Calculated properties

* CoMnAs (space group F-43m): r2SCAN meta-GGA volume per atom 14.2 Å3/atom
* Ga3Al2N5 (space group C2): r2SCAN meta-GGA volumetric mass density 5.04 g/cm3, formation energy ΔEcp relative to the most competing phases 13 meV atom⁻¹, E_coh 5.00 eV atom⁻¹
* Cs3InBi2 (space group Ibam): r²SCAN+rVV10 theoretical energy gap 0.48 eV
* germanium carbide (space group C2/m): r²SCAN+rVV10 volumetric mass density 4.37 g/cm3, formation energy ΔEcp relative to the most competing phases 78 meV atom⁻¹, E_coh 5.81 eV atom⁻¹, DOS at EF 0.06 per eV per atom
* gallium sesquioxide (space group C2/m): r2SCAN meta-GGA ΔHf -1.88 eV atom⁻¹; vs measured: Ga2O3 (β, monoclinic, C2/m): formation enthalpy = -1089.1 kJ/mol
* HfMg4N4 (space group C2/m): r2SCAN meta-GGA magnetization M 0.00 μB/atom
* Pd2Ni6Co3H5(0001) surface (space group P-3m1): r2SCAN meta-GGA specific surface energy 1.20 J/m^2
* ScSi2O6 (space group I4/mcm): r2SCAN meta-GGA (remark: the magnetic order is undecided) magnetization M 0.11 μB/atom
* AlMnLaO4 (space group Pca21): r²SCAN+U largest local moment 4.19 μ_B, μ_0M_s 0.00 T, FM stabilisation energy against the most favourable competing order -12 meV per magnetic atom
* Ga2ZnSb2Te(100) surface (space group Imm2): r2SCAN meta-GGA specific surface energy 0.50 J/m^2
* MnLuC (space group P42/mmc): GGA-PBEsol largest local moment 1.82 μ_B, μ_0M_s 0.00 T, absolute DOS spin polarization at EF 0.00 %, FM stabilisation energy against the most favourable competing order -84 meV per magnetic atom
* KLaRuH6 (space group F-43m), reaction: release_H2: the RPA on a reaction (on r²SCAN's orbitals) energy required to liberate one H2 molecule at the RPA level 1.00 eV per molecule
* PdAg3YO4 (space group Pnma): HSE06 hybrid DFT theoretical minimum direct band gap 2.40 eV, volumetric mass density 7.18 g/cm3
* PdSiS3 (space group Cmmm): rev-vdW-DF2 ΔHf -0.55 eV atom⁻¹
* Th2GeTe (space group R-3m): the RPA on the bulk modulus (on r²SCAN's orbitals) B0 (RPA) 83 GPa
* Mo4Ir5Ge (space group P4/mmm): r2SCAN meta-GGA volumetric mass density 15.35 g/cm3, formation energy ΔEcp relative to the most competing phases 355 meV atom⁻¹, E_coh 6.19 eV atom⁻¹, DOS at EF 0.62 per eV per atom
* CoMn3 (space group P4/mmm): r2SCAN meta-GGA magnetization M 1.18 μB/atom
* C16TeS2(001) surface (space group P1): r²SCAN+rVV10 specific surface energy 0.13 J/m^2
* SbB2CO6 (space group P1): r²SCAN+rVV10 volumetric mass density 3.38 g/cm3, formation energy ΔEcp relative to the most competing phases 78 meV atom⁻¹, E_coh 5.92 eV atom⁻¹, DOS at EF 0.05 per eV per atom
* Al4PtGe5 (space group C2/m): r2SCAN meta-GGA volume per atom 20.6 Å3/atom
* Fe6Al2C (space group Fm-3m), (110) surface: GGA-PBEsol work function φ 4.33 eV
* AlGaNi2S5 (space group P63mc): r2SCAN meta-GGA ΔHf -0.80 eV atom⁻¹
* Au3Ni2LaSb4 (space group Pm): r²SCAN+rVV10 volume per atom 21.9 Å3/atom
* VHfCuO5 (space group P21/c): r2SCAN meta-GGA theoretical energy gap 0.56 eV
* CoFe4Nb2Zr (space group R3m), compare: mixture: PBEsol against the same mixture relaxed again PBEsol decomposition energy ΔE_decomp (compound minus competing-phase mixture) -41 meV atom⁻¹
* Sc2Te2Se (space group Cmc21): r²SCAN+rVV10 volume per atom 27.9 Å3/atom
* GaCl2F (space group P-1): r²SCAN+rVV10 volumetric mass density 3.21 g/cm3, formation energy ΔEcp relative to the most competing phases 41 meV atom⁻¹, E_coh 3.49 eV atom⁻¹
* In3Y2N5 (space group R3m): r2SCAN meta-GGA (remark: the magnetic order is undecided) largest local moment 0.07 μ_B, μ_0M_s 0.00 T, absolute DOS spin polarization at EF 74 %
* divanadium pentoxide (space group P21/m), spin polarization neglected: r²SCAN+rVV10 ΔHf -2.48 eV atom⁻¹; vs measured: V2O5 (orthorhombic, Pmmn): formation enthalpy = -1551 kJ/mol (298 K)
* IrBe2O4 (space group I-42d): r2SCAN meta-GGA shear modulus 82 GPa, Young's modulus 209 GPa
* V3Al2S6 (space group P-31c): r2SCAN meta-GGA ΔHf -1.20 eV atom⁻¹
* CuPd2Co (space group P-6m2): r2SCAN meta-GGA largest local moment 2.21 μ_B, μ_0M_s 0.54 T, absolute DOS spin polarization at EF 67 %, FM stabilisation energy against the most favourable competing order 13 meV per magnetic atom